Calculated properties

* Cu5Al3 (Cmmm): DFT-PBEsol bulk elastic modulus 142 GPa